adsorbate-free Mo(110) surface, ordered monolayer of the thiol C4H10S (R-SH → RS* + ½ H2, R = butyl), grafting density 3.58 molecules/nm², 1 per simulation cell by optB88-vdW on rev-vdW-DF2 geometries (remark: this kind of calculation missed its lab check; such changes were mostly too negative; noisy by about 0.05 eV) => Φ_coated − Φ_uncoated -1.52 eV
freestanding (011)-oriented Hf0.5Zr0.5O2 thin film 6 cation layers thick, cut from the ferroelectric orthorhombic Pca2_1 phase, polar axis: c, ordering: alternate Hf and Zr planes, cell area: 37 Å², adsorbed per face: 3 H2O/cell, positive-to-negative face transfer: 1 H⁺/cell by r2SCAN+rVV10 (remark: not checked against measurements) => effective coordination number (ECoN) of cation layer 1 from the positive polar face 6.4, effective coordination number (ECoN) of cation layer 2 from the positive polar face 6.9, effective coordination number (ECoN) of cation layer 3 from the positive polar face 6.8, effective coordination number (ECoN) of cation layer 4 from the positive polar face 6.7, effective coordination number (ECoN) of cation layer 5 from the positive polar face 6.7, effective coordination number (ECoN) of cation layer 6 from the positive polar face 6.3
cyclo[CH(SiCl3)CHCHCHCH] adsorbed on Si-terminated C49-TiSi2(021) (axes a < c < b) by r2SCAN+rVV10//rev-vdW-DF2 (remark: the same calculation in rev-vdW-DF2 missed its lab check) => ΔE_ads (negative for stable adsorption) -1.37 eV, ΔEf [HCl(g)/SiH4(g)/CH4(g)/H2(g) reference] 2.71 eV
Sn adatom on free-standing 1H-WSe2 monolayer with a WSe_3 vacancy cut from the upper face, one W removed with three of its Se neighbours, as-landed position, atom supplied from below by r2SCAN+rVV10 => QB(Sn) 0.52 e, Hirshfeld spin population of Sn, N↑ − N↓ 0.00 Bohr magnetons, total magnetic moment 0 Bohr magnetons, minimum Sn–W distance 2.82 Å
gas-phase reaction Ni(dmap)2 + NH3 → Ni(NH2)(dmap) + Hdmap, dmap: 1-dimethylamino-2-propoxo by ωB97M(2)//PBE0-D3(BJ) (remark: not checked against measurements; far from the other functionals; a ground state's spin is unsure) => ΔH_298K for the reaction 167.1 kJ/mol
organosilicate glass (SiCOH) with 25% of its bridges as Si-CH2-Si (Si32C16O48H32 model), reaction Si-C + HF → Si-F + H-C of one molecule with one Si-C bond, single site chosen for a low-energy product: bond length 1.87 Å, Si under attack with 2 O and 2 C neighbors, departing C with 2 H and 2 Si neighbors and angles to the bond of 107°, 111° and 116° by transition-state theory on r2SCAN+rVV10 (remark: not checked against measurements; the glass is a bond-switching model; may be several orders of magnitude too high; no tunnelling or back reaction) => decadic logarithm of the rate coefficient in s⁻¹ for a molecule in the site neighbouring the bond at 25 °C -15.8, decadic logarithm of the rate in s⁻¹, normalised per bond, with the dissolved molecules in equilibrium with 1 bar of gas at 25 °C -15.8
amorphous In-Zn-O with In:Zn = 1:1, O atom (bonded to 2 In and 1 Zn at 1.99 to 2.12 Å), undefected host, quenched structure no. 1 by LAK on r2SCAN geometries (remark: such values missed their lab check; a learned potential made the glass; the sign means little, as η is near 1) => ¹⁷O quadrupolar coupling constant C_Q -3.27 MHz
elementary step CH3NC* + * → CH2NC* + H* on Ni(111) by optB88-vdW//rev-vdW-DF2 (remark: not checked against measurements) => reaction energy E_rxn, non-interacting separate adsorbates 0.44 eV
wurtzite CoO(0001) with 5.7 bridging OH per nm² (a model of cobalt's native oxide), reaction Ru(EtCp)2 → C14H17Ru* + H* (by C-H scission, and then H2O leaves to the gas; Ru(EtCp)2 = bis(ethylcyclopentadienyl)ruthenium) at a full inhibitor layer of acetic acid (bound by AcOH + OH* → C2H3O2* + H2O; 5.7 per nm²), less one molecule per cell,, 1.40 nm² cell, gas at 10 Pa by transition-state theory on optB88-vdW//r2SCAN+rVV10 (remark: not checked against measurements; this method nearly closes the oxide's gap; with estimated vibrations) => log10 of the net turnover frequency in s⁻¹ at 150 °C, neglecting competing reactions -16.6, log10 of the net turnover frequency in s⁻¹ at 250 °C, neglecting competing reactions -12.8, log10 of the net turnover frequency in s⁻¹ at 350 °C, neglecting competing reactions -10.3
InGaZnO4 in P2/m, #10, Au_Ga, ordered cation sublattice, most stable configuration taken separately for each charge state by r²SCAN (remark: not checked against measurements) => relaxation volume in charge state -1 with the Fermi level at the valence band maximum 10.0 Å³, defect relaxation volume in charge state -1 at EF = E_CBM 6.8 Å³
rocksalt-structured GaN with 16.7% of its cation sites taken by Ca and 8.33% by Ta, zero stress, one Ga36Ca8Ta4N48 special quasirandom structure (SQS) by LDA (remark: the same calculation in HSE06 missed its lab check) => calculated Eg (counting any defect levels) 1.82 eV
dissociative ionization of gaseous Si(CF3)Cl3 to SiCl3⁺ + CF3 + 2e⁻ by electron impact by r2SCAN-D4//ωB97X-D3(BJ) (remark: not checked against measurements) => 0 K thermochemical threshold energy 11.26 eV
bare Nb(110), etch step SF6(g) → 5 F (each on 3 Nb) + SF (on 3 Nb) (SF6 breaking its S-F bond), 1.23 nm² cell by r2SCAN+rVV10 => r(F-S) at the TS, bond broken 1.64 Å, lower bound on the imaginary-mode wavenumber of the transition state 97 cm-1
amorphous Ga-Zn-O with Ga:Zn = 1:1, Zn atom (bonded to 4 O at 1.87 to 2.07 Å), undefected host, quenched structure no. 2 by HSE06 on r2SCAN geometries (remark: such values missed their lab check; a learned potential made the glass) => ⁶⁷Zn quadrupole coupling constant (C_Q) -23.9 MHz
diamond cubic Si in Fd-3m, Ge on Si's site next to interstitial C, charge 0, Cs symmetry by PBEsol at r2SCAN's lattice => d_min(C–Si) at the defect (64-atom host supercell, 1 k-point) 1.752 Å
AlN, (Zr_Al–Va_Al) defect complex, most favourable atomic arrangement for each defect charge by HSE06 (remark: not checked against measurements) => formation enthalpy change ΔHf of the defect (q = -1, EF = E_VBM) at -1.5% hydrostatic volumetric strain 198 meV, formation enthalpy change ΔHf of the defect (q = -1, EF = E_VBM) at +1.5% hydrostatic volumetric strain -206 meV, ΔE_form (-2% biaxial strain, (001) plane, q = -1, EF at VBM) 906 meV, ΔE_form (+2% biaxial strain, (001) plane, q = -1, EF at VBM) -999 meV, ΔE_form (-1% strain, uniaxial stress ∥ [100], q = -1, EF at VBM, most stable orientation) 157 meV, ΔE_form (+1% strain, uniaxial stress ∥ [100], q = -1, EF at VBM, most stable orientation) -186 meV
hexagonal BN, Si_B, Δμi = 0 for all elements, relative to the elemental phases by rev-vdW-DF2 with HSE06 band edges (remark: not converged with the cell's size; not checked against measurements) => formation energy with the Fermi level at midgap 3.08 eV, lowest-formation-energy charge state at midgap 1 e
atomic Si on the Al-terminated RuAl(100) surface, 1.4 Si atoms/nm², most stable site by rev-vdW-DF2 => Si height above the topmost atoms of the clean surface 1.61 Å, d_min(Si–Al) 2.56 Å, d_min(Si–Ru) 2.99 Å, Bader effective charge of Si -1.49 e
B in place of Al paired with O in place of N at the 180° domain wall on (10-10) in wurtzite AlN, the zigzag inversion boundary IDB*, charge +1, defect at (0.333, 0.667, 0) and (-0.333, 0.333, 0) of the non-polar parent's cell, one defect per 93 Å² of wall, wall moving held flat by HSE06 on r2SCAN+rVV10 geometries (remark: not checked against measurements; uncorrected for its images' field, which can attract the wall) => overall migration barrier of the domain wall past the defect in the easier direction 3.525 eV, largest overall uphill energy for the domain wall to get past the defect, harder of the two directions 3.655 eV
gas-phase electron-impact dissociative ionization CoCl(NH2) + e⁻ → NH2⁺ + CoCl + 2e⁻ by B2GP-PLYP-D3(BJ)//ωB97X-D3(BJ) (remark: not checked against measurements; an electronic state is unsure; spin-contaminated) => 0 K thermochemical threshold energy 14.83 eV
N(CH3)3 on Ir(111) by detailed balance with unit sticking on r2SCAN+rVV10//rev-vdW-DF2 (remark: the same calculation in rev-vdW-DF2 missed its lab check on binding energies) => log10 of the desorption rate constant in s⁻¹ at 200 °C 0.1, log10 of the desorption rate constant in s⁻¹ at 300 °C 3.0, log10 of the desorption rate constant in s⁻¹ at 400 °C 5.1
α-cristobalite SiO2(101) with an F coverage of 4.9 nm⁻², etch step (*O)SiF3 + F2(g) → *OF + SiF4(g) (F2 breaking the last Si-O back bond; once the site has reacted with 2 HF), 1.63 nm² surface cell by rev-vdW-DF2//r2SCAN+rVV10 (remark: not checked against measurements) => reactant adsorption energy before reaction (negative means binding) -0.09 eV, ΔEr from isolated reactants to desorbed products -1.08 eV
amorphous In-Ga-Zn-O (In:Ga:Zn = 1:1:2), Zn atom (bonded to 4 O at 1.93 to 2.04 Å) (the higher in coupling of 2 such), undefected host, quenched structure no. 4 by LAK on r2SCAN geometries (remark: such values missed their lab check; a learned potential made the glass) => ⁶⁷Zn quadrupole coupling constant (C_Q) 14.5 MHz
Ga–P bond oxidation in GaCl2(H2O)-PH2 (GaP cluster model) by aqueous H2O2, stepwise oxidation mechanism, 3 additional explicit waters, etchant concentration 1 mol/L by ωB97M-V/SMD//B3LYP-D4 (remark: this method missed its lab check; B3LYP-D4 and ωB97M-V disagree, so the saddle may be misplaced; probably too high, as this functional overestimates saddles with a long O-O bond; the metal has fewer neighbors than in many solids, so may react far more easily than its film; the metal may hold too few waters; ωB97M-V's barriers on metals are below measured ones) => ΔG‡ component at 25 °C from the electronic energy in vacuum -35.7 kJ/mol, implicit-solvent correction to the activation free energy at 25 °C 89.8 kJ/mol, ZPE correction to the activation free energy at 25 °C 0.1 kJ/mol, thermal enthalpy contribution to the Gibbs free energy of activation at 25 °C -1.3 kJ/mol, entropic contribution (−TΔS‡) to the Gibbs free energy of activation at 25 °C 56.1 kJ/mol